Compound; Symmetry; Functional; Result
ScNaSnS4; Imma; PET-OMat-S (machine-learned potential); bulk modulus 50 GPa
Ag2UF6; P-62m; HSE06; net moment 0.2 μB per atom
GaTaO4; Imm2; PBEsol; "longitudinal speed of sound in a polycrystal 6.407 km/s; transverse speed of sound in a polycrystal 3.278 km/s; elastic Debye temperature 492.9 K"
tetragonal AuNb; #123; HSE06; "density of states within about 0.2 eV of the Fermi level 0.585 states/eV per atom; mean Fermi velocity 6.923 10⁵ m/s"